Computed values

| compound | system | functional | remark | O K-edge onset energy (σ = 0.25 Mb) [eV] | centroid energy of the O K-edge absorption spectrum between 528 and 548 eV [eV] | 1st peak energy in O K-XANES (of 4 peaks) [eV] | absorption peak position E_peak at the O K edge (peak 2 of 4) [eV] | energy of the 3rd of 4 absorption maxima at the oxygen K edge [eV] | 4th peak energy in O K-XANES (of 4 peaks) [eV] |
|---|---|---|---|---|---|---|---|---|---|
| low-density amorphous InGaZnO4 (5.24 g/cm³) | O atom (neighbours Ga at 1.87 Å (which has 4 O), In at 2.03 Å (5 O), In at 2.19 Å (5 O); 2.39 Å from the defect) at an O vacancy (charge +2; the missing O was bonded to 1 In and 2 Zn; nearest metals Zn at 2.2 Å, In at 2.4 Å, Zn at 3.0 Å, Ga at 3.1 Å and Ga at 3.2 Å), 1 eV broadening, energy scale calibrated to ZnO's measured peak | LAK with a full core hole on r2SCAN geometries | such values missed their lab check; a learned potential made the glass | 530.61 | 538.10 | 530.9 | 532.5 | 534.4 | 536.6 |